| crystal | system | theory | remark | XPS chemical shift of Ta 4f7/2 from the substrate component [eV] |
|---|---|---|---|---|
| clean cubic TaN(100) in a distorted geometry | surface Ta atom (bonded to 5 N, and to O of the adsorbate; 0.6 Å below the adsorbate-free surface's top heavy atom) beside reacted CO (turned into CNO (with N from the slab, on Ta)), θ = 0.65 nm⁻² | RPBE ΔSCF on r2SCAN+rVV10 geometries | its lab check passed, but had no case like this; the thin slab distorts; the surface is metastable, as it has a lower form; includes a rearrangement of the slab; the slab is probably too thin, so it may be 0.4 eV off; other products may be lower | -0.08 |